Simulation summary

(0001) slab of GaN in the wurtzite structure between the SrO faces of shorted SrVO3(001) electrodes, 8 cation planes thick, cubic perovskite SrVO3 strained to fit the film, abrupt single-domain model, at the interface that the polarization points away from by r2SCAN+rVV10 (remark: not checked against measurements; an electrode reconstructed) → areal density of contacts from the film's N to the electrode's Sr 16.0 per nm², shortest length of contacts from the film's N to the electrode's Sr 2.54 Å, mean length of contacts from the film's N to the electrode's Sr 2.67 Å, areal density of contacts from the film's Ga to the electrode's Sr 18.3 per nm², shortest length of contacts from the film's Ga to the electrode's Sr 2.95 Å, mean length of contacts from the film's Ga to the electrode's Sr 3.32 Å